Computed values

r²SCAN gives a neutral nitrogen interstitial defect in Ti$_{4}$CuSe$_{8}$ (No. 119) (26-atom supercell, elemental reference states) a formation energy E$_{f}$ of 0.86 eV.
GGA-PBEsol predicts that a neutral gallium antisite on the copper site in chalcopyrite CuGaSe$_{2}$ (No. 122) (32-atom supercell, elemental reference states) has a formation energy E$_{f}$ of 1.53 eV.
PET-OMat-S (machine-learned potential) predicts that a neutral antimony antisite on the silver site in V$_{3}$Ag$_{2}$SbS$_{6}$ (No. 189) (36-atom supercell, elemental reference states) has a formation energy E$_{f}$ of -0.03 eV.
GGA-PBEsol predicts that a neutral hydrogen vacancy defect (site 2 of 2) in HfSeH$_{2}$ (No. 160) (32-atom supercell, elemental reference states) (remark: doubtful) has a formation energy E$_{f}$ of 0.45 eV.
GGA-PBEsol gives a neutral selenium antisite on the tellurium site (site 3 of 3) in MgZn$_{3}$SeTe$_{3}$ (No. 160) (32-atom supercell, elemental reference states) a formation energy E$_{f}$ of -0.44 eV.
r²SCAN gives a neutral Y vacancy in Mg3Y3PtGa2 (P31m) (27-atom cell, from the pure elements) a formation energy E$_{f}$ of 3.66 eV.
GGA-PBEsol gives a neutral nitrogen vacancy defect (site 2 of 6) in ScAl$_{5}$N$_{6}$ (No. 156) (48-atom supercell, elemental reference states) a formation energy E$_{f}$ of 4.14 eV.
HSE06 gives a neutral platinum antisite on the titanium site (site 1 of 2) in Ti$_{2}$SnPtS$_{8}$ (No. 156) (36-atom supercell, elemental reference states) (remark: doubtful: it includes the strain energy of another functional's geometry) a formation energy E$_{f}$ of 3.52 eV.